Computed values

1. SnB2TiSe6 [R-3]: revTPSS formation energy -0.36 eV per atom
2. intermetallic Ta3Hg [Pm-3n]: HISS volume 18.3 Å³ per atom
3. Sn7C [Pmm2], -0.75% uniaxial strain along [001]: DFT-r2SCAN N(E) within ~0.2 eV of EF 0.145 states/eV per atom, strain energy 0.266 meV per atom, uniaxial normal stress (compression negative) -0.396 GPa
4. Sr2OPo [P4/nmm]: DFT-HSE06 calculated energy band gap 2.64 eV
5. intermetallic YPd3Ga4 [P4/mmm]: DFT-r2SCAN (remark: doubtful: the k-mesh, or the interpolation on it, may be too coarse) unit-cell parameter a 4.098 Å, length of lattice vector c 8.621 Å
6. sodium lanthanum bismuth sulfide (Na2LaBiS4) [P2/m]: DFT (LDA) formation energy -1.39 eV per atom
7. cesium lithium mercury fluoride (CsLiHgF6) [P3m1]: DFT (LDA) (remark: doubtful: it includes the strain energy of another functional's geometry) formation energy -1.89 eV per atom
8. calcium platinum silver germanide (CaPtAgGe2) [I-4m2]: DFT-HSE06 (remark: without LO-TO splitting) ω_max(Γ) 242 cm-1